DFT results

When a surface Ir atom (bonded to 9 Ir, and to Al of the adsorbate; 1.2 Å below the adsorbate-free surface's top heavy atom) beside reacted AlMe2(OiPr) (split into C4H10AlO (on Ir and O) and CH3 (on O)) on (2×2) phase of fcc-site O on Ir(111) at 1/4 ML coverage (at a coverage of 0.98/nm²) is calculated with r2SCAN ΔSCF on r2SCAN+rVV10 geometries (remark: its lab check passed, but had no case like this; other products may be lower), the Ir 4f7/2 binding energy (referenced to the Fermi level, calibrated to one measured line) is 60.10 eV, the Ir 4f7/2 core-level shift with respect to the substrate line is -0.71 eV, the Ir 4f7/2 BE shift from the substrate line (initial-state part only) is -0.82 eV and the final-state relaxation term in BE(Ir 4f7/2) − BE(substrate Ir 4f7/2) is 0.11 eV.